DFT results

We ran rev-vdW-DF2 on a neutral tellurium vacancy (site 2 of 3) in ordered MoS₀.₅Te₁.₅ in No. 156 (24-atom cell) and found that its average outward breathing displacement of the defect's nearest neighbours is -0.091 Å and its displacement d_max of the most displaced host atom is 0.117 Å.